| Formula | Symmetry | Theory | Mean bond length between the Ti site and its 6 nearest neighbours [Å] |
|---|---|---|---|
| Ti3S5Se | Cm, no. 8 | r2SCAN+D3(BJ) | 2.437 |
| Ti2Nb2CN3 | P2/m, no. 10 | DFT (r2SCAN) | 2.176 |
| Mo2TiHfN4 | P2/m, no. 10 | DFT (PBEsol) | 2.158 |